First-principles data

1. TaPt2Ag (I4/mmm): BEEF-vdW product of resistivity and electron mean free path in the ab plane 23.60 10⁻¹⁶ Ω m², ρλ product along [001] 19.35 10⁻¹⁶ Ω m²
2. AuNi2MgN (P4/mmm, No. 123): PBEsol product of resistivity and electron mean free path in the ab plane 11.83 10⁻¹⁶ Ω m², ρλ product along [001] 10.97 10⁻¹⁶ Ω m², Hill-averaged Poisson ratio 0.346, polycrystalline longitudinal elastic wave velocity vl 5.019 km/s, transverse acoustic velocity vT in polycrystalline form 2.435 km/s, θD from elastic constants 357.1 K
3. ScLaSe2 (R-3m, No. 166), on the lattice of YScSe2: PBEsol product of resistivity and electron mean free path in the ab plane 12.47 10⁻¹⁶ Ω m², ρλ product along [001] 10.45 10⁻¹⁶ Ω m²
4. Ni2InSb (P-6m2): r2SCAN product of resistivity and electron mean free path in the ab plane 7.379 10⁻¹⁶ Ω m², ρλ product along [001] 20.03 10⁻¹⁶ Ω m²